DFT results

triclinic ordered LaSe0.75S1.25 (space group #1); vdW-DF-cx (remark: doubtful: it includes the strain energy of another functional's geometry); formation energy referenced to the P21/c phases of LaSe2 and LaS2: 11.39 meV atom⁻¹